Simulation summary

Task: estimate the r2SCAN result for ZrNiAuAl [P-6m2].
Answer: DOS near EF (about ±0.4 eV) 0.423 states/eV per atom

Q: What does HSE12s give for a thin (0001)-oriented layer of Ti3Mo2 (thickness ≈ 9 Å, indexed as {111} in the underlying cubic cell, Nb substituted for the outermost Ti)?
A: The work function φ is 3.67 eV.

Task: estimate the HSEsol result for the (100) surface plane of Ir5Pt [Cmmm] (thickness t = 7.7 Å) (remark: doubtful: it includes the strain energy of another functional's geometry).
Answer: surface energy per unit area 3.48 J m⁻²

Task: estimate the r2SCAN result for the point defect Au_Mg^0 (7-fold site) in Mg4NiAu2 [R-3m] (periodic cell with 28 atoms).
Answer: mean outward NN displacement Δr around the defect 0.023 angstrom and largest displacement of a host atom 0.086 angstrom